r2SCAN+rVV10 run on rhombohedral GeTe, Re dopant on a Ge site (Re_Ge) (remark: the spin is unsure) finished: local magnetic moment on the Re atom in charge state 0, within its PAW sphere = 0.83 μ_B
r2SCAN meta-GGA run on β-Ga2O3, Re dopant on a Ga site (Re_Ga), at the 4i position with 6 O nearest neighbours at 2.00 Å on average (remark: the spin is unsure) finished: local magnetic moment on the Re atom in charge state +1, within its PAW sphere = 2.53 μ_B
r2SCAN meta-GGA run on anatase TiO2, Re dopant on a Ti site (Re_Ti) (remark: the spin is unsure) finished: local magnetic moment on the Re atom in charge state 0, within its PAW sphere = 2.22 μ_B